DFT results

We ran r2SCAN on Be11PdSe12 [P321, No. 150] and found that its formation energy from the elements is -0.48 eV atom⁻¹.

We ran the study of a defect (r2SCAN+rVV10, against HSE06's band edges, with one trapped carrier's self-interaction removed) on N on O's site in (COS)(CO2)7 [R3] and found that its ΔHf of the defect at EF = E_VBM + Eg/2 in its most favorable growth limit is 2.20 eV.

When the (201) surface of Th3UC4 [Cmmm] is calculated with r2SCAN (remark: on (201), N next to Th, H to C), the r2SCAN final-state (FS) energy of NH3 split into neighbouring adsorbates is -1.60 eV.

When Na2PdPtCuAg [P-1, No. 2] is calculated with PBEsol, the calculated energy gap is 0.00 eV.

We ran r2SCAN on Zr9Ta3Pd32Al14 [Cmm2, No. 35] and found that its mean atomic volume is 15.9 Å³ per atom.

When Na2La4Ge2Te3 [P-3m1, No. 164] is calculated with r2SCAN, the mass per unit volume is 5.28 g/cm^3, the energy above the convex hull of competing phases is 43 meV/atom and the E_coh is 4.30 eV atom⁻¹.

We ran r2SCAN+rVV10 on InAlSe2 [C2/c] and found that its formation energy from the elements is -0.79 eV atom⁻¹.

We ran RPBE on Co15Ni2Sn (010) [Cmcm, No. 63] and found that its DFT (RPBE) adsorption energy for O* is 1.21 eV.

When Tl2Cu7Mg16Al7Se32 [P-42m, No. 111] is calculated with r2SCANh, the net spin moment is 0.00 μB per atom.

When MnCo2Si3 [Cmmm, No. 65] is calculated with r2SCAN, the formation energy from the elements is -0.32 eV atom⁻¹.

We ran HSE06 on wurtsalt ZnZrN2 [P3m1] and found that its net spin moment is 0.00 μB per atom.

When C2O5F2 [P4_12_12, No. 92] is calculated with r2SCAN+rVV10, the formation energy from the elements is -0.99 eV atom⁻¹.